Simulation summary

Calculations on the gas-phase ligand exchange RuCp2 + AlH3 → RuHCp + AlH2Cp with ωB97X-D3(BJ) yield a molar reaction entropy Δ_rS at T = 298 K and p = 1 bar of 78.0 J/(mol K) and a change in zero-point energy on reaction of -1.7 kJ/mol.